Simulation summary

* EuO₄Sb (space group P2₁/c): r²SCAN+rVV10 formation energy -2.41 eV/atom
* Bi₆O₁₉Sr₄(110) slab (space group I23): G0W0@r²SCAN, with the vacuum from r²SCAN (remark: a learned potential puts a cut that couldn't be used 0.17 J/m² lower) ionisation energy by G0W0 7.19 eV, electron affinity by G0W0 5.14 eV
* Ba₃OSb₂ (space group Pbam): r²SCAN+rVV10 formation energy -1.79 eV/atom
* AgF₄Na (space group I4/mcm): r²SCAN+rVV10 shear modulus 25 GPa, Young's modulus 64 GPa
* BiNaRb₂Se₄(101) slab (space group I4̄2m), slab: large: the study of adsorption in HSE06+D4 (starting from r²SCAN+rVV10's structures) adsorption energy of H by HSE06+D4 0.15 eV
* BaBi₂Nb₂O₉ (barium bismuth niobate) (space group Cmc2₁), (310) surface: r²SCAN surface energy 0.95 J/m2
* PS₂SeZn (space group C2/m): G0W0@r²SCAN (with r²SCAN's spin-orbit coupling added) calculated least direct gap by G0W0 with spin-orbit coupling 3.42 eV, calculated excess of the least direct gap over the band gap by G0W0 with spin-orbit coupling 0.35 eV
* Sc5Pb3 (space group P63/mcm), (11-22) surface: r²SCAN surface energy 1.08 J/m2
* beta-GaS (space group P63/mmc): optB86b-vdW barrier to sliding 1.28 meV/Å², barrier to sliding, at the harder gap if there are two 1.28 meV/Å²
* ordered In₀.₅Ga₀.₅Br₂ (space group P2/c): HSE calculated least direct gap 3.82 eV, calculated band gap with spin-orbit coupling 3.73 eV
* CaCl₈Li₆ (space group Fm3̄m): r²SCAN+rVV10 formation energy -2.23 eV/atom
* brannerite-type cadmium metavanadate (space group C2/m): r²SCAN elongation of the equilibrium shape 1.04, flatness of the equilibrium shape 1.289, share of the equilibrium shape on its main form of face 34 %, mean surface energy of the equilibrium shape 0.64 J/m², formation energy of a 5 nm particle -2.237 eV per atom, sphericity of the equilibrium shape 0.89
* As₄CdMgSi₂ (space group I4̄): r²SCAN net magnetic moment 0.00 μB/atom
* Pd₁₅ThY₄(001) slab (space group P4/mmm): r²SCAN surface energy 1.58 J/m2
* BrCsF (space group I4/mmm): HSE06+D3 calculated least direct gap 4.12 eV, calculated band gap with spin-orbit coupling 3.93 eV, density 4.32 g/cm³, energy above competing phases -7 meV/atom
* Al₃Cr₄Mg₄S₁₆Zn (space group P2/m): HSE density 3.03 g/cm³, energy above competing phases 76 meV/atom